DFT results

Crystal; System; Functional; Remark; ⁶⁷Zn quadrupolar coupling constant C_Q [MHz]; Quadrupole asymmetry parameter η
amorphous In-Ga-Zn-O (In:Ga:Zn = 1:1:4); "Zn atom (neighbours O at 1.92, 1.93, 1.97 and 1.99 Å; nearest metal Ga at 3.14 Å; 2.4 Å from the defect) at interstitial H (charge +1; as a hydroxyl; nearest metals Zn at 2.4 Å, Ga at 2.4 Å, Zn at 2.6 Å, In at 2.7 Å and Ga at 3.3 Å)"; DFT (r2SCAN); "such values missed their lab check; a learned potential made the glass; includes a lasting rearrangement of the glass"; -9.8; 0.24